Computed values

| Compound | Functional | Result |
|---|---|---|
| strontium oxide (100)/lead chloride (001) interface | r²SCAN+rVV10 | interfacial work of separation 0.596 J/m²; minimum atom–atom distance between film and substrate 2.32 Å; interface dipole -1.41 eV |
| copper gallium diselenide (110)/SiC₂N₄(100) interface, coincidence cell 2 | r²SCAN+rVV10 | interfacial work of separation 1.10 J/m²; minimum atom–atom distance between film and substrate 1.85 Å; interface dipole -1.83 eV |
| orthorhombic bismuth vanadate (001)/silver aluminate (112̄0) interface | r²SCAN+rVV10 | interfacial work of separation 1.46 J/m²; minimum atom–atom distance between film and substrate 1.86 Å; interface dipole 1.85 eV |
| calcium oxide (100)/titanium dioxide (100) [P4₂/mnm] interface | r²SCAN+rVV10 | interfacial work of separation 0.387 J/m²; minimum atom–atom distance between film and substrate 2.56 Å; interface dipole -1.04 eV |
| copper indium oxide (112̄0)/strontium titanate (110) interface | r²SCAN+rVV10 | interfacial work of separation 1.46 J/m²; minimum atom–atom distance between film and substrate 2.01 Å; interface dipole 0.0708 eV |
| tungsten diboride (0001)/magnesium(0001) interface, coincidence cell 3 | r²SCAN+rVV10 | interfacial work of separation 3.42 J/m²; minimum atom–atom distance between film and substrate 2.95 Å; ΔΦ (WB₂ relative to Mg) 0.990 eV |
| lithium(100)/praseodymium dihydride (110) interface, coincidence cell 4 | r²SCAN+rVV10 | interfacial work of separation 1.06 J/m²; minimum atom–atom distance between film and substrate 1.84 Å; ΔΦ (Li relative to PrH₂) 1.28 eV |
| lanthanum lutetium oxide (100)/sodium sulfide (110) interface | r²SCAN+rVV10 | interfacial work of separation 0.824 J/m²; minimum atom–atom distance between film and substrate 2.21 Å; interface dipole 0.675 eV |
| MgPd(110)/body-centered cubic tungsten(110) interface, coincidence cell 2 | r²SCAN+rVV10 | interfacial work of separation 3.64 J/m²; minimum atom–atom distance between film and substrate 2.65 Å; ΔΦ (MgPd relative to W) -0.831 eV |
| Fd-3m ScNi2(110) on Im-3m W(110) | r²SCAN+rVV10 | interfacial work of separation 4.64 J/m²; minimum atom–atom distance between film and substrate 2.27 Å; ΔΦ (ScNi₂ relative to W) -0.689 eV |
| Pnma TcP3(100) on P42/mnm SnO2(110) | r²SCAN+rVV10 | interfacial work of separation 1.31 J/m²; minimum atom–atom distance between film and substrate 1.62 Å; interface dipole -0.832 eV |
| phosphorus(010)/tellurium dioxide (101) interface | r²SCAN+rVV10 | interfacial work of separation 0.334 J/m²; minimum atom–atom distance between film and substrate 3.06 Å; interface dipole 0.0605 eV |